Relaxed structures from a DFT study of interstitial N near the interface of SiO2 on Si3N4

They can include metastable forms and reference structures, such as a clean host or a free molecule. Learned potentials proposed many of the starting structures, and made any amorphous part.

A periodic cell (H11N82O75Si97, charge -3), relaxed in r2SCAN:
265
Lattice="11.3 0 0 0 11.3 0 0.0291 0.0511 25.4063" pbc="T T T"
Si 9.512 2.678 0.082
Si 6.844 8.574 0.228
O 6.346 10.12 0.181
O 9.035 5.831 0.322
N 1.769 6.465 0.328
Si 3.211 9.729 0.302
N 10.701 7.87 0.445
O 10.256 10.558 0.479
O 11.051 3.137 0.66
O 4.934 5.934 0.85
N 4.149 8.361 0.844
N 1.648 9.284 0.835
Si 0.947 2.071 0.983
Si 6.088 4.794 1.058
N 3.795 11.138 1.074
Si 3.406 3.761 1.339
Si 5.543 10.919 1.296
N 8.466 2.821 1.426
Si 9.985 6.572 1.363
N 6.265 1.056 1.601
O 2.388 2.528 1.662
N 5.021 3.501 1.745
N 6.61 7.923 1.83
Si 1.523 6.128 1.95
N 11.208 5.531 2.019
Si 10.368 11.084 2.042
N 0.37 1.013 2.209
Si 7.84 1.399 2.198
N 2.698 4.953 2.345
N 7.107 5.206 2.433
Si 5.027 8.416 2.373
Si 1.3 9.195 2.538
N 8.873 0.21 2.601
Si 5.539 2.162 2.699
Si 8.042 3.787 2.758
N 5.201 10.051 2.813
Si 7.383 6.848 2.922
N 9.128 7.058 2.897
N 11.029 9.739 2.912
Si 3.761 11.031 2.86
N 1.513 7.547 3.06
H 10.323 9.024 3.051
Si 10.954 4.638 3.445
N 7.049 2.522 3.453
H 3.599 6.91 3.469
N 2.365 10.22 3.473
N 4.283 1.272 3.622
N 9.476 3.896 3.733
N 4.385 7.497 3.703
H 9.659 1.171 3.832
Si 0.596 1.751 3.816
N 0.848 3.468 3.785
Si 2.356 4.258 3.853
N 10.395 1.391 4.549
Si 9.635 6.707 4.532
N 6.814 7.323 4.583
N 11.156 6.03 4.662
Si 1.333 6.937 4.698
N 2.407 5.684 4.75
N 1.899 1.168 4.882
N 3.404 3.528 5.007
Si 1.857 10.742 5.049
Si 3.484 1.862 5.065
Si 5.234 7.196 5.148
H 7.405 2.458 5.16
N 8.468 5.536 5.208
Si 9.041 3.97 5.422
N 0.319 10.398 5.695
Si 10.278 0.326 5.795
N 9.237 7.795 5.849
Si 7.775 6.829 5.934
N 8.027 2.709 5.963
Si 3.292 4.983 5.959
N 4.846 5.667 6.048
N 1.843 7.71 6.214
N 3.053 10.157 6.212
H 10.913 4.887 6.307
N 8.918 10.692 6.304
H 5.543 10.687 6.411
N 10.229 4.199 6.61
N 5.053 8.279 6.556
N 4.143 1.538 6.68
Si 3.338 8.536 6.773
Si 9.277 9.086 6.89
Si 4.262 11.137 6.942
N 10.734 0.845 7.344
N 2.264 5.173 7.389
Si 5.779 5.273 7.442
N 6.987 6.561 7.425
Si 0.359 10.632 7.381
Si 7.455 2.492 7.535
N 6.046 3.544 7.676
Si 1.819 6.802 7.73
Si 6.311 8.143 7.848
N 7.68 9.171 7.772
Si 7.976 10.9 7.755
N 6.789 0.868 7.929
N 10.749 9.291 7.977
Si 4.657 2.543 8.071
N 1.631 0.198 8.169
Si 10.256 3.777 8.216
N 0.59 3.143 8.317
N 3.154 7.701 8.325
Si 0.531 1.481 8.428
N 8.914 2.719 8.519
Si 1.953 4.065 8.639
N 4.214 10.836 8.688
N 3.263 3.093 8.895
N 4.888 5.546 8.867
N 0.588 6.959 8.963
Si 5.655 0.368 9.227
N 8.863 11.177 9.21
Si 0.237 8.61 9.31
Si 4.279 7.024 9.438
Si 2.605 10.959 9.439
N 5.599 8.155 9.477
Si 9.397 1.473 9.601
N 10.223 4.852 9.57
H 5.258 4.987 9.627
N 5.088 1.851 9.713
N 1.7 9.544 9.891
N 11.082 1.26 9.997
H 9.331 4.918 10.036
N 1.698 4.824 10.185
Si 0.239 5.737 10.201
N 6.449 10.659 10.32
Si 3.569 2.295 10.418
N 2.419 0.988 10.69
Si 8.036 11.19 10.689
Si 5.85 9.146 10.848
N 10.902 8.692 10.91
N 8.435 1.587 11.012
N 3.852 6.5 11.044
H 8.79 7.062 11.06
Si 0.655 0.856 11.386
Si 2.921 5.023 11.358
Si 1.176 9.212 11.48
N 3.684 3.483 11.715
N 11.155 6.248 11.848
Si 9.974 7.549 11.782
O 7.021 8.74 11.944
N 4.452 9.185 11.932
N 8.692 10.747 12.245
Si 3.759 7.64 12.326
N 0.957 10.673 12.301
N 2.029 8.005 12.414
Si 9.083 1.157 12.513
N 10.78 1.578 12.621
O 2.225 5.408 12.794
O 5.638 4.751 12.921
Si 1.143 6.607 12.943
Si 7.423 9.935 13.016
N 6.079 11.065 13.056
Si 4.558 3.545 13.244
N 9.623 8.172 13.341
Si 4.601 10.249 13.338
H 10.19 8.993 13.529
O 5.447 2.256 13.593
O 3.263 11.149 13.561
O 8.06 1.608 13.722
N 4.664 7.049 13.759
Si 1.701 10.745 13.827
Si 6.029 5.971 13.915
O 7.476 6.767 13.899
Si 6.515 1.137 13.987
Si 0.134 1.878 14.146
O 1.283 3.006 14.115
O 0.828 6.878 14.524
Si 8.427 7.956 14.548
O 3.643 3.748 14.612
O 0.879 0.529 14.664
O 1.556 9.408 14.687
N 7.563 9.446 14.668
N 4.84 9.537 14.917
O 10.322 2.274 15.222
O 6.231 5.157 15.313
Si 4.52 7.904 15.259
Si 2.277 3.273 15.387
O 6.372 0.523 15.498
Si 1.532 8.007 15.477
Si 6.275 10.18 15.67
O 3.051 7.595 15.843
O 9.13 7.786 15.987
O 2.44 1.867 16.234
O 5.646 7.381 16.329
O 1.523 4.365 16.354
Si 6.361 5.952 16.719
Si 10.27 2.051 16.826
O 10.521 5.802 16.806
O 0.806 8.247 16.883
O 8.758 1.634 17.117
O 0.098 0.992 17.27
O 7.854 6.103 17.328
Si 9.336 6.799 17.262
O 6.146 9.929 17.271
Si 1.704 0.904 17.388
Si 0.267 4.7 17.387
O 1.956 10.575 17.48
O 10.635 3.404 17.583
O 5.504 5.095 17.733
Si 1.201 9.256 18.119
O 4.71 2.787 18.388
Si 8.007 1.782 18.546
O 6.839 0.713 18.613
O 7.304 3.246 18.639
O 2.293 1.575 18.735
O 9.704 7.509 18.676
O 11.074 9.71 18.735
Si 5.854 10.771 18.652
O 4.39 0.156 18.765
Si 5.826 3.905 18.775
O 0.776 5.172 18.807
Si 3.857 1.643 19.164
O 2.079 8.401 19.188
O 9.105 1.363 19.624
Si 9.987 8.849 19.597
O 8.546 9.531 19.797
O 6.061 9.883 19.984
O 5.741 4.663 20.182
O 3.76 6.497 20.15
Si 0.772 4.916 20.444
Si 2.461 7.432 20.478
O 2.019 3.864 20.587
O 3.986 2.088 20.701
O 1.268 6.428 20.914
Si 7.402 9.86 20.93
O 10.747 4.314 21.047
Si 4.795 5.631 21.084
O 10.628 8.795 21.088
Si 9.029 1.081 21.24
O 7.729 0.06 21.492
Si 3.167 3.242 21.521
O 10.28 0.114 21.625
O 2.872 8.428 21.7
O 8.988 2.551 21.825
O 5.64 6.71 21.887
O 4.052 4.52 22.008
O 7.27 8.725 22.074
Si 10.865 10.018 22.18
O 1.16 10.277 22.36
Si 9.97 3.728 22.627
O 2.612 2.429 22.769
Si 6.717 7.381 22.898
O 11.239 2.705 22.982
Si 2.197 9.184 22.958
O 9.885 5.305 23.128
O 7.793 6.3 23.272
O 10.184 9.551 23.559
Si 1.35 2.902 23.659
O 1.488 4.588 23.691
O 1.262 8.138 23.769
O 3.649 6.52 24.012
O 3.239 9.798 24.05
N 8.947 3.493 24.156
Si 8.535 5.172 24.278
N 5.998 7.828 24.387
Si 2.514 5.47 24.573
O 1.476 1.812 24.877
O 6.915 4.783 25.095
Si 9.895 9.253 25.127
H 9.703 1.3 25.21
O 3.324 4.215 25.206
Si 4.654 7.146 25.163
O 8.396 8.725 25.211
Si 1.041 7.984 25.361

A periodic cell (H11N82O75Si97, charge -1), relaxed in r2SCAN:
265
Lattice="11.3 0 0 0 11.3 0 0.0291 0.0511 25.4063" pbc="T T T"
O 6.289 10.134 0.127
Si 6.858 8.619 0.237
N 1.764 6.481 0.326
Si 3.212 9.741 0.309
Si 9.828 2.856 0.384
O 8.858 6.059 0.37
N 10.692 7.898 0.42
O 10.359 10.631 0.42
O 4.944 5.937 0.815
N 4.168 8.376 0.832
N 1.661 9.287 0.854
Si 1.102 1.976 1.136
Si 6.067 4.814 1.115
N 3.783 11.154 1.077
N 8.441 2.974 1.322
O 11.178 3.041 1.275
Si 3.427 3.777 1.322
Si 5.533 10.95 1.266
Si 9.968 6.659 1.406
N 6.281 1.09 1.536
O 2.566 2.441 1.656
N 5.047 3.523 1.725
N 6.628 7.95 1.823
Si 1.505 6.128 1.946
N 11.167 5.558 1.993
Si 10.46 11.077 2.023
Si 7.86 1.472 2.095
N 0.567 0.85 2.285
N 2.657 4.917 2.318
N 8.974 0.353 2.444
N 7.116 5.249 2.423
Si 5.048 8.442 2.377
Si 1.32 9.189 2.566
Si 5.553 2.161 2.683
Si 8.052 3.839 2.776
N 5.232 10.082 2.784
Si 7.393 6.899 2.95
N 9.134 7.104 2.92
N 11.021 9.701 2.892
Si 3.776 11.033 2.875
N 1.53 7.53 3.062
H 10.318 8.993 3.063
N 7.081 2.541 3.38
Si 10.978 4.604 3.421
H 3.544 7.054 3.493
N 2.41 10.182 3.502
N 4.326 1.273 3.621
N 9.491 3.873 3.718
N 4.42 7.51 3.694
H 9.706 1.219 3.81
N 0.883 3.439 3.799
Si 0.66 1.711 3.876
Si 2.381 4.245 3.863
N 10.43 1.369 4.544
Si 9.661 6.695 4.548
N 11.178 5.999 4.633
N 6.828 7.34 4.588
N 2.447 5.678 4.735
Si 1.353 6.914 4.712
N 1.958 1.143 4.913
N 3.445 3.522 4.999
Si 3.534 1.857 5.09
Si 1.897 10.714 5.083
H 7.414 2.432 5.18
N 8.466 5.526 5.163
Si 5.246 7.197 5.159
Si 9.051 3.964 5.424
N 0.344 10.384 5.689
Si 10.293 0.302 5.796
Si 7.794 6.816 5.936
N 9.267 7.765 5.862
N 8.043 2.696 5.954
Si 3.321 4.979 5.963
N 4.876 5.659 6.039
N 1.86 7.694 6.213
N 3.081 10.137 6.234
H 10.921 4.888 6.312
N 8.933 10.668 6.292
H 5.566 10.667 6.418
N 10.224 4.214 6.613
N 5.072 8.265 6.564
N 4.184 1.526 6.686
Si 3.359 8.518 6.793
Si 9.3 9.069 6.901
Si 4.291 11.122 6.961
N 10.753 0.832 7.332
N 2.284 5.16 7.379
Si 5.8 5.26 7.446
N 7.01 6.544 7.421
Si 0.378 10.62 7.383
Si 7.472 2.477 7.539
N 6.068 3.534 7.671
Si 1.831 6.786 7.737
N 7.702 9.152 7.767
Si 7.992 10.885 7.754
N 6.807 0.856 7.929
Si 6.334 8.127 7.858
N 10.769 9.276 7.969
Si 4.681 2.537 8.086
N 1.649 0.189 8.165
Si 10.269 3.77 8.219
N 0.604 3.137 8.292
N 3.168 7.684 8.329
Si 0.548 1.474 8.421
N 8.933 2.703 8.505
Si 1.968 4.052 8.635
N 4.232 10.828 8.699
N 3.277 3.079 8.893
N 4.904 5.533 8.864
N 0.596 6.943 8.957
Si 5.675 0.36 9.238
N 8.887 11.16 9.201
Si 0.25 8.596 9.311
Si 4.296 7.009 9.444
Si 2.616 10.95 9.444
N 5.617 8.139 9.476
Si 9.413 1.461 9.594
N 10.231 4.84 9.569
H 5.276 4.975 9.625
N 5.107 1.846 9.719
N 1.71 9.534 9.889
N 11.097 1.259 9.986
H 9.35 4.87 10.061
N 1.709 4.814 10.177
Si 0.246 5.724 10.202
N 6.473 10.642 10.314
Si 3.581 2.286 10.422
N 2.43 0.979 10.688
Si 8.06 11.173 10.683
Si 5.864 9.134 10.847
N 10.909 8.681 10.906
N 8.445 1.574 10.998
N 3.858 6.492 11.043
H 8.793 7.055 11.053
Si 0.664 0.854 11.38
Si 2.927 5.015 11.358
Si 1.178 9.207 11.48
N 3.687 3.475 11.717
N 11.162 6.239 11.845
Si 9.978 7.537 11.777
O 7.031 8.731 11.947
N 4.46 9.18 11.92
N 8.706 10.743 12.244
Si 3.762 7.637 12.322
N 0.952 10.671 12.295
N 2.034 8.005 12.42
Si 9.09 1.156 12.503
N 10.787 1.585 12.608
O 2.231 5.404 12.792
O 5.638 4.746 12.925
Si 1.147 6.601 12.942
Si 7.431 9.935 13.009
N 6.085 11.064 13.048
Si 4.558 3.543 13.245
N 9.628 8.162 13.338
Si 4.602 10.25 13.32
H 10.188 8.989 13.52
O 3.26 11.142 13.55
O 5.441 2.253 13.597
O 8.065 1.613 13.709
N 4.663 7.048 13.759
Si 1.697 10.747 13.82
Si 6.025 5.967 13.916
O 7.474 6.756 13.909
Si 6.521 1.14 13.973
Si 0.136 1.891 14.131
O 1.269 3.035 14.123
O 0.831 6.869 14.525
Si 8.426 7.951 14.537
O 3.642 3.751 14.618
O 0.89 0.549 14.654
O 1.529 9.419 14.694
N 7.568 9.444 14.662
N 4.839 9.543 14.902
O 10.318 2.285 15.21
Si 4.516 7.912 15.249
O 6.21 5.16 15.324
Si 2.275 3.282 15.384
O 6.383 0.528 15.489
Si 1.529 8.009 15.466
Si 6.275 10.185 15.639
O 3.049 7.611 15.842
O 9.123 7.782 15.985
O 2.434 1.875 16.235
O 5.637 7.398 16.335
O 1.521 4.361 16.385
Si 6.34 5.968 16.716
Si 10.258 2.042 16.801
O 10.504 5.789 16.818
O 0.808 8.236 16.887
O 8.744 1.625 17.101
Si 9.313 6.792 17.248
O 6.129 9.945 17.247
O 0.075 0.977 17.256
O 7.833 6.101 17.341
Si 1.684 0.907 17.363
Si 0.245 4.682 17.376
O 1.953 10.583 17.475
O 10.621 3.383 17.597
O 5.477 5.127 17.75
Si 1.201 9.263 18.098
O 4.674 2.807 18.413
Si 7.974 1.794 18.505
O 6.831 0.709 18.639
O 7.277 3.255 18.615
Si 5.819 10.783 18.608
O 2.247 1.587 18.726
O 9.688 7.496 18.675
O 11.074 9.71 18.733
O 4.366 0.179 18.76
Si 5.802 3.92 18.76
O 0.718 5.15 18.831
Si 3.807 1.654 19.154
O 2.083 8.424 19.192
O 9.077 1.436 19.622
Si 9.976 8.844 19.562
O 8.541 9.551 19.769
O 6.02 9.866 19.931
O 5.74 4.647 20.193
O 3.777 6.528 20.167
Si 0.757 4.991 20.443
Si 2.483 7.478 20.471
O 3.887 2.093 20.705
O 1.846 3.825 20.718
O 1.277 6.466 20.917
Si 7.358 9.857 20.853
O 10.621 4.56 21.117
Si 4.791 5.621 21.075
O 10.597 8.767 21.071
Si 8.982 0.999 21.18
O 7.672 0.049 21.454
Si 3.106 3.235 21.55
O 10.252 0.087 21.578
O 2.887 8.447 21.714
O 8.936 2.453 21.896
O 5.686 6.624 21.938
O 3.987 4.534 21.974
O 7.226 8.751 22.023
Si 10.854 9.994 22.145
Si 10.041 3.58 22.32
O 1.143 10.277 22.334
O 11.301 2.697 22.797
O 2.626 2.462 22.863
Si 6.72 7.44 22.864
Si 2.191 9.207 22.958
O 7.968 6.459 23.197
O 10.168 9.555 23.528
Si 1.325 2.975 23.665
N 9.375 4.383 23.708
O 1.452 4.654 23.657
O 1.257 8.158 23.773
O 3.655 6.54 24.007
O 3.227 9.822 24.053
Si 8.236 5.443 24.441
N 6.062 7.785 24.398
Si 2.504 5.505 24.567
O 10.314 4.144 24.797
O 1.276 1.956 24.927
H 9.784 1.675 24.997
O 6.873 4.76 25.057
Si 9.922 9.318 25.114
O 3.281 4.219 25.185
Si 4.659 7.173 25.154
O 8.404 8.857 25.232
Si 1.046 8.009 25.371

A periodic cell (H11N82O75Si97, charge -1), relaxed in r2SCAN:
265
Lattice="11.3 0 0 0 11.3 0 0.0291 0.0511 25.4063" pbc="T T T"
Si 9.606 2.893 0.114
O 6.256 10.141 0.148
N 1.699 6.444 0.303
Si 6.839 8.63 0.27
Si 3.179 9.751 0.302
N 10.654 7.903 0.423
O 10.306 10.659 0.373
O 11.144 3.2 0.633
O 8.722 6.148 0.557
N 4.138 8.402 0.843
N 1.619 9.281 0.82
Si 0.978 2.054 0.967
O 4.839 6.003 0.956
N 3.734 11.17 1.069
Si 5.926 4.861 1.292
Si 5.484 10.972 1.267
N 8.448 2.95 1.35
Si 3.34 3.777 1.373
N 6.201 1.131 1.526
Si 9.917 6.728 1.484
O 2.399 2.492 1.65
N 4.936 3.553 1.867
Si 1.437 6.142 1.938
N 6.601 7.976 1.863
N 11.095 5.576 2.008
Si 10.351 11.129 1.968
Si 7.797 1.468 2.086
N 0.341 1.046 2.176
N 2.583 4.95 2.334
N 8.834 0.273 2.428
Si 5.008 8.468 2.392
N 7.048 5.26 2.537
Si 1.258 9.215 2.529
Si 5.5 2.164 2.723
Si 8.014 3.835 2.783
N 10.979 9.782 2.845
N 5.178 10.11 2.793
Si 3.72 11.056 2.862
Si 7.359 6.93 3.005
N 9.099 7.164 2.997
N 1.454 7.561 3.047
H 10.267 9.116 3.117
N 7.046 2.533 3.386
Si 10.905 4.673 3.459
H 3.56 6.989 3.487
N 2.329 10.231 3.461
N 4.257 1.283 3.632
N 9.434 3.914 3.743
N 4.373 7.541 3.713
H 9.607 1.202 3.812
Si 0.554 1.764 3.811
N 0.793 3.486 3.768
Si 2.299 4.28 3.873
N 10.351 1.367 4.516
Si 9.62 6.737 4.613
N 6.789 7.379 4.634
N 2.396 5.716 4.737
N 11.135 6.04 4.664
Si 1.31 6.958 4.708
N 1.861 1.18 4.858
N 3.355 3.546 5.004
Si 3.442 1.88 5.078
Si 1.824 10.751 5.051
H 7.373 2.451 5.192
N 8.434 5.562 5.224
Si 5.201 7.231 5.181
Si 9.001 3.991 5.446
N 0.285 10.4 5.682
Si 10.242 0.326 5.795
N 9.224 7.793 5.922
N 7.997 2.719 5.968
Si 3.266 5.006 5.963
N 4.824 5.684 6.045
Si 7.747 6.849 5.982
N 1.809 7.728 6.215
N 3.027 10.171 6.198
H 10.903 4.873 6.323
N 8.887 10.693 6.307
H 5.52 10.707 6.38
N 10.2 4.202 6.616
N 5.019 8.303 6.578
N 4.113 1.552 6.669
Si 3.303 8.556 6.791
Si 9.255 9.103 6.941
Si 4.244 11.148 6.931
N 10.719 0.86 7.325
N 2.228 5.182 7.378
Si 0.336 10.643 7.376
Si 5.744 5.284 7.455
N 6.948 6.574 7.453
Si 7.426 2.501 7.552
N 6.018 3.557 7.672
Si 1.784 6.811 7.735
N 7.647 9.186 7.791
Si 7.942 10.917 7.759
N 6.754 0.88 7.923
Si 6.277 8.161 7.876
N 10.73 9.31 7.989
Si 4.632 2.551 8.072
N 1.608 0.204 8.162
Si 10.231 3.782 8.23
N 0.565 3.151 8.313
N 3.119 7.708 8.327
Si 0.507 1.488 8.428
N 8.888 2.724 8.524
Si 1.928 4.072 8.637
N 4.192 10.84 8.671
N 3.235 3.097 8.885
N 4.841 5.552 8.868
N 0.555 6.966 8.961
Si 5.628 0.37 9.228
N 8.833 11.195 9.207
Si 0.223 8.621 9.32
Si 4.244 7.032 9.448
Si 2.585 10.964 9.434
N 5.561 8.165 9.489
Si 9.373 1.484 9.616
N 10.2 4.857 9.575
H 5.21 4.993 9.629
N 5.063 1.857 9.703
N 1.689 9.549 9.892
N 11.062 1.261 9.996
H 9.31 4.925 10.048
N 1.682 4.833 10.18
Si 0.219 5.741 10.205
N 6.423 10.666 10.325
Si 3.546 2.301 10.411
N 2.401 0.991 10.681
Si 8.012 11.195 10.692
N 10.896 8.699 10.917
Si 5.828 9.152 10.861
N 8.415 1.591 11.028
N 3.83 6.503 11.05
H 8.781 7.073 11.058
Si 0.645 0.851 11.385
Si 2.905 5.024 11.36
Si 1.173 9.211 11.487
N 3.684 3.488 11.701
N 11.142 6.25 11.85
Si 9.967 7.552 11.78
O 7.008 8.735 11.942
N 4.437 9.189 11.948
N 8.684 10.739 12.235
Si 3.749 7.639 12.335
N 0.962 10.672 12.308
N 2.019 8.002 12.425
Si 9.079 1.144 12.518
N 10.773 1.564 12.623
O 2.208 5.398 12.798
O 5.663 4.751 12.885
Si 1.131 6.602 12.947
Si 7.424 9.923 13.014
N 6.082 11.053 13.073
Si 4.59 3.541 13.209
N 9.633 8.179 13.339
Si 4.596 10.247 13.355
H 10.184 9.014 13.512
O 5.479 2.253 13.566
O 3.259 11.148 13.589
O 8.081 1.582 13.752
N 4.677 7.04 13.752
Si 1.697 10.731 13.84
Si 6.046 5.964 13.889
O 7.493 6.761 13.894
Si 6.527 1.127 13.995
O 1.356 2.921 14.047
Si 0.152 1.854 14.135
O 0.827 6.863 14.535
Si 8.443 7.948 14.54
O 3.686 3.737 14.586
O 0.849 0.493 14.687
O 1.565 9.394 14.705
N 7.58 9.435 14.667
N 4.849 9.526 14.931
O 10.395 2.325 15.243
Si 2.327 3.219 15.324
O 6.246 5.14 15.286
Si 4.537 7.887 15.254
O 6.377 0.515 15.511
Si 1.552 7.985 15.476
Si 6.295 10.166 15.655
O 3.071 7.568 15.84
O 9.159 7.759 15.978
O 2.496 1.833 16.212
O 1.533 4.307 16.268
O 5.668 7.364 16.326
Si 6.383 5.934 16.685
Si 10.339 2.038 16.831
O 10.564 5.768 16.815
O 0.853 8.212 16.906
O 8.837 1.57 17.118
Si 9.358 6.759 17.233
O 0.161 0.982 17.291
Si 0.325 4.655 17.321
O 7.88 6.061 17.308
O 6.212 9.892 17.262
Si 1.769 0.881 17.37
O 2.01 10.553 17.484
O 10.685 3.382 17.633
O 5.53 5.076 17.71
Si 1.272 9.229 18.116
O 4.774 2.755 18.373
Si 8.048 1.745 18.51
O 7.359 3.21 18.577
Si 5.914 10.713 18.637
O 6.917 0.649 18.659
O 2.369 1.549 18.724
Si 5.888 3.88 18.723
O 0.976 5.111 18.71
O 9.732 7.451 18.664
O 4.459 0.108 18.754
O 11.149 9.655 18.774
Si 3.934 1.597 19.136
O 2.187 8.392 19.189
O 9.131 1.413 19.65
Si 10.044 8.773 19.58
O 8.616 9.485 19.816
O 6.111 9.805 19.972
O 5.86 4.629 20.146
O 3.929 6.523 20.172
Si 1.013 4.894 20.312
Si 2.604 7.437 20.458
O 2.134 3.775 20.629
O 4.104 2.026 20.684
O 10.893 4.331 20.884
O 1.426 6.375 20.859
Si 7.442 9.786 20.912
Si 4.945 5.601 21.064
O 10.67 8.65 21.083
Si 9.069 0.924 21.193
Si 3.35 3.188 21.528
O 7.751 11.293 21.494
O 10.327 11.276 21.512
O 2.955 8.39 21.727
O 9.147 2.362 21.947
O 4.183 4.502 21.982
O 5.835 6.58 21.951
Si 10.374 3.416 22.137
O 7.338 8.683 22.098
Si 10.911 9.903 22.131
O 1.193 10.216 22.307
O 0.286 2.49 22.655
O 2.894 2.42 22.851
Si 6.813 7.374 22.953
Si 2.23 9.153 22.951
O 10.011 4.52 23.273
O 8.003 6.351 23.391
O 10.194 9.512 23.514
Si 1.54 2.832 23.607
O 1.534 4.522 23.652
O 1.265 8.119 23.752
O 3.658 6.511 24.041
O 3.238 9.796 24.05
N 9.12 4.083 24.324
N 6.06 7.753 24.446
Si 2.504 5.461 24.578
Si 8.111 5.393 24.708
O 1.463 1.784 24.844
H 9.658 1.605 24.912
Si 9.895 9.323 25.097
O 3.32 4.219 25.232
O 6.707 4.776 25.245
Si 4.635 7.174 25.198
O 8.371 8.886 25.211
Si 1.01 7.989 25.346
